First-principles data

Q: What does PET-OMat-S (machine-learned potential) give for V₄PtZn intermetallic (No. 123)?
A: The c11 is 314.9 GPa, the c12 is 98.37 GPa, the c13 is 129.4 GPa, the c33 is 240.6 GPa and the c44 is 19.95 GPa.

Q: What does DFT (PBEsol) give for TiTaSi (titanium tantalum silicide) (No. 129) (remark: doubtful: the cell is unstable against strain in DFT)?
A: The c11 is 182.2 GPa, the c12 is 222.1 GPa, the c13 is 82.72 GPa, the c33 is 362.1 GPa and the c44 is 68.75 GPa.

Task: estimate the SevenNet-0 (machine-learned potential) result for LuZrF₆ (lutetium zirconium fluoride) (No. 225).
Answer: c11 218.5 GPa, c12 6.48 GPa and c44 -5.83 GPa

Q: What does PET-MAD-S 1.6 (machine-learned potential) give for ZrTaSi (I4/mmm)?
A: The c11 is 163.8 GPa, the c12 is 169.1 GPa, the c13 is 72.91 GPa, the c33 is 298.6 GPa and the c44 is 80.62 GPa.

Task: estimate the PET-OMat-S (machine-learned potential) result for PdNi intermetallic (No. 221) (remark: doubtful: the cell is unstable against strain in DFT).
Answer: c11 147.2 GPa, c12 181.7 GPa and c44 118.2 GPa

Q: What does MACE-MPA-0+D3(BJ) (machine-learned potential) give for Ba2LuAgO4 (P4/mmm)?
A: The c11 is 168.1 GPa, the c12 is 36.87 GPa, the c13 is 35.16 GPa, the c33 is 192.8 GPa and the c44 is -1.47 GPa.

Task: estimate the hybrid DFT (HSE06) result for WGaAl₂ intermetallic (No. 139) (remark: doubtful: the cell is unstable against strain in DFT).
Answer: c11 160.9 GPa, c12 219.7 GPa, c13 96.68 GPa, c33 294.6 GPa and c44 87.10 GPa

Q: What does WC give for Tl2CuSbS4 (I-42m) (remark: doubtful: the cell is unstable against strain in DFT)?
A: The c11 is 33.50 GPa, the c12 is 34.74 GPa, the c13 is 33.58 GPa, the c33 is 84.36 GPa and the c44 is -26.85 GPa.

Q: What does PET-OMat-S (machine-learned potential) give for Cu₆BSn₂ (No. 225) (remark: doubtful: the cell is unstable against strain in DFT)?
A: The c11 is 153.9 GPa, the c12 is 78.55 GPa and the c44 is -54.65 GPa.

Task: estimate the MACE-MPA-0 (machine-learned potential) result for Zn₄NiAu intermetallic (No. 123).
Answer: c11 100.7 GPa, c12 108.9 GPa, c13 98.63 GPa, c33 140.3 GPa and c44 61.53 GPa

Q: What does PET-MAD-S 1.6 (machine-learned potential) give for PdAuAgSn₂ intermetallic (No. 156)?
A: The c11 is 92.30 GPa, the c12 is 98.12 GPa, the c13 is 70.50 GPa, the c33 is 117.5 GPa and the c44 is 4.35 GPa.

Task: estimate the PET-MAD-S 1.6 (machine-learned potential) result for CaLaS₂F (No. 129) (remark: doubtful: the cell is unstable against strain in DFT).
Answer: c11 112.7 GPa, c12 37.55 GPa, c13 37.75 GPa, c33 90.97 GPa and c44 -0.54 GPa

Q: What does DFT (PBEsol) give for Al3BN3Sb (P3m1) (remark: doubtful: the cell is unstable against strain in DFT)?
A: The c11 is 259.3 GPa, the c12 is 146.6 GPa, the c13 is 11.90 GPa, the c33 is 92.34 GPa and the c44 is -63.38 GPa.

Task: estimate the SevenNet-0+D3(BJ) (machine-learned potential) result for CsLiAg₂Te₂ (cesium lithium silver telluride) (No. 164) (remark: doubtful: the cell is unstable against strain in DFT).
Answer: c11 37.68 GPa, c12 31.08 GPa, c13 15.76 GPa, c33 28.99 GPa and c44 4.51 GPa

Task: estimate the MACE-MPA-0 (machine-learned potential) result for Ga₂STe₂ (No. 109) (remark: doubtful: the cell is unstable against strain in DFT).
Answer: c11 31.76 GPa, c12 27.07 GPa, c13 5.86 GPa, c33 24.15 GPa and c44 10.27 GPa

Task: estimate the PET-OMat-S (machine-learned potential) result for KInCl₂ (potassium indium chloride) (No. 166).
Answer: c11 8.93 GPa, c12 4.62 GPa, c13 7.05 GPa, c33 36.27 GPa and c44 -2.64 GPa

Task: estimate the MACE-MPA-0 (machine-learned potential) result for Cr₈N (chromium nitride) (No. 225) (remark: doubtful: the cell is unstable against strain in DFT).
Answer: c11 124.4 GPa, c12 183.5 GPa and c44 48.77 GPa

Task: estimate the SevenNet-l3i5 (machine-learned potential) result for LiTl₂AlF₆ (lithium thallium aluminum fluoride) (No. 225).
Answer: c11 42.50 GPa, c12 48.97 GPa and c44 29.57 GPa

Task: estimate the PET-OMat-S (machine-learned potential) result for Na₂AuCl (sodium gold chloride) (No. 225).
Answer: c11 53.07 GPa, c12 7.40 GPa and c44 -0.54 GPa

Q: What does SevenNet-l3i5 (machine-learned potential) give for Ni₄Ga₃Ge (nickel gallium germanide) (No. 123) (remark: doubtful: it relaxed to a cell whose proportions differ from the given one's by over 8%)?
A: The c11 is 137.4 GPa, the c12 is 160.2 GPa, the c13 is 139.8 GPa, the c33 is 181.2 GPa and the c44 is 37.90 GPa.

Q: What does HISS+SOC give for Sr₃Sb₂O₈ (No. 166) (remark: doubtful: the cell is unstable against strain in DFT)?
A: The c11 is 117.1 GPa, the c12 is 47.54 GPa, the c13 is 68.17 GPa, the c33 is 231.6 GPa and the c44 is -24.43 GPa.

Task: estimate the PET-OMat-S (machine-learned potential) result for NbPt2Ag (P4/mmm).
Answer: c11 209.0 GPa, c12 218.5 GPa, c13 128.9 GPa, c33 267.4 GPa and c44 58.09 GPa

Task: estimate the DFT (PBEsol) result for Ti₂TaZn intermetallic (No. 123) (remark: doubtful: the cell is unstable against strain in DFT).
Answer: c11 137.5 GPa, c12 166.4 GPa, c13 108.3 GPa, c33 152.9 GPa and c44 69.58 GPa

Q: What does DFT (PBEsol) give for SrSc2S4 (I422) (remark: doubtful: the cell is unstable against strain in DFT)?
A: The c11 is 57.06 GPa, the c12 is 8.58 GPa, the c13 is 13.62 GPa, the c33 is 124.7 GPa and the c44 is -6.96 GPa.